DFT results

According to DFT-LDA, a (11-20)-oriented surface of HgCdSSe in P3m1, trigonal (4.2-Å-thick slab) has an IP of 5.86 eV.

According to HSE12, a (100)-oriented surface of GaBaLiP2 in C2/m, monoclinic (16.2-Å-thick slab) has a theoretical smallest direct gap of 1.420 eV.

At the r²SCAN level, a (100)-oriented surface of Ni5Pt2 in C2/m, monoclinic (4.0-Å-thick slab) shows a magnetization M of 0.84 μ_B/atom.

According to HSE, As substituting for Si (site 1 of 2) in Mo4Co4GeSi3 in C2 (1 in 9) has a N(E) within ~0.4 eV of EF of 0.362 states/eV per atom.

According to r²SCAN, a (111)-oriented surface of PtMn3 in Pm-3m, cubic (4.1-Å-thick slab) (remark: doubtful) has a work function of 4.76 eV.

At the PET-MAD-S 1.6 (machine-learned potential) level, a (11-20)-oriented surface of VZrHf2N4 in R3m, rhombohedral (7.9-Å-thick slab) shows a γ_surf of 2.68 J/m^2.

According to HSE, Si substituting for As (next to 4 Al) in Al2BP2As in P3m1 (1 in 8) (remark: doubtful) has a net spin magnetic moment per cell of 0.000 μB and a largest atomic spin magnetic moment of 0.000 μB.

At the HSE level, ZrGe2N4 in Cc, monoclinic (remark: doubtful: two programs disagree under PBEsol) shows a formation energy from the elements of -0.50 eV/atom.

At the PET-OMat-S (machine-learned potential) level, a (010)-oriented surface of Bi4Sc2Ba3 in C2/m, monoclinic (7.4-Å-thick slab) shows a γ_surf of 0.56 J/m^2.

According to GGA-PBEsol, Pb substituting for Sn (site 3 of 3) in SnSi3 in Pm (1 in 6) has a N(E) within ~0.4 eV of EF of 0.172 states/eV per atom.

According to r²SCAN, TlHgKTe in F-43m, cubic has a formation energy from the elements of -0.58 eV/atom.

According to GGA-PBEsol, Ga2AuAg7Sb in Cm, monoclinic has a N(E) within ~0.4 eV of EF of 0.306 states/eV per atom.